Simulation summary

ordered Ga0.5Al0.5Cl2 in P2_1/c, S_Cl (site 2 of 4), 1 in 16 by rVV10 → substitution energy 2.32 eV
Nb5Ir7 in Pmm2, Ag_Ir (site 5 of 5), 1 in 14 by r²SCAN → density of states within about 0.4 eV of the Fermi level 0.777 states/eV per atom